DFT results

Task: estimate the r2SCAN result for Ga_Si substitutional defect at a 30° Shockley partial with Si core in SiC (#216) (Burgers vector 1/6⟨112⟩, line along ⟨110⟩, glide plane (111), core structure: glide set, with its core atoms paired along the line, one defect per 12.3 Å of line).
Answer: d_min(Ga–X) in bulk, X = any neighboring atom, charge state -1 2.00 angstrom and net charge on the gallium atom from Löwdin population analysis, for the bulk defect with total charge -1 0.53 e